DFT results

Compound, Theory, Remark, d(W–Cl) at the transition state for the bond being cleaved [Å], "ν_imag of the transition state (magnitude, slab frozen) [cm-1]", "q_ads(TS), net Bader charge [e]", ZPVE correction to the forward barrier height [eV]
"*WOCl4 → *WOCl3 + *Cl on t-WSi2(112) (tetragonal phase, Si-terminated)", rev-vdW-DF2, "the barrier may be too low, as DFT didn't follow the whole path; the saddle is mainly another motion than the bond's breaking", 3.79, 13, -1.83, -0.01
WO2Cl(ads) → WO2(ads) + Cl(ads) on the W(110) surface, rev-vdW-DF2, -, 3.02, 118, -1.85, -0.01